Calculated properties

crystal, case, theory, remark, result
unsupported (101̄0) nanosheet of 2 cation layers taken from the wurtzite polymorph of GaN (P6_3mc), bare surfaces, r²SCAN+rVV10, "not checked against measurements; the film left that phase as it relaxed, and what it became depends on the search", ⟨d_M–N⟩ for surface μ_3-N 1.84 Å; ⟨q_Bader⟩ of surface N_3c -1.57 e; ⟨d_M–N⟩ for surface μ_4-N 1.94 Å; ⟨q_Bader⟩ of surface N_4c -1.62 e
unsupported (0001) nanosheet of 4 cation layers taken from the wurtzite polymorph of AlN (P6_3mc), "bare, faces named by its polarization as cut", r²SCAN+rVV10, "not checked against measurements; the film left that phase as it relaxed, and what it became depends on the search", average bond length of 3-fold coordinated N at the positive polar surface 1.79 Å; average q_Bader of N bound to 3 cations (P+ face) -2.40 e